Simulation summary

AcN₃W (space group R3c) by r2SCAN meta-GGA -> nearest-neighbour bond length d(W–N) 1.88 Å, nearest-neighbour bond length d(Ac–N) 2.70 Å
AsPaS₄ (space group C2) by r2SCAN+rVV10 -> mean Bader atomic volume of protactinium 19.1 Å³, mean Bader atomic volume of arsenic 16.7 Å³, mean Bader atomic volume of sulfur 29.0 Å³
Li8PtO6 (space group R-3) by r2SCAN meta-GGA -> modulus of elasticity in shear 67.9 GPa, Young's modulus of elasticity 168 GPa, lateral contraction ratio ν 0.24, mass per unit volume 4.59 g/cm^3, bulk modulus B 108 GPa, universal anisotropy 0.25
Co5Ru (space group Cm) by r2SCAN meta-GGA -> local magnetic moment on Ru 0.52 μ_B